GdMoO4Cl (C2/m), (001) surface, ending in Cl over Gd, 2 O, O and Mo, from the bulk band edges
functional: hybrid DFT (HSE06)
ionization energy: 9.3 eV

C5H3ClCuNS(100) surface (P21/c, monoclinic), Cl-terminated, with H beneath, from the bulk band edges
functional: r²SCAN+rVV10
ionization energy: 3.9 eV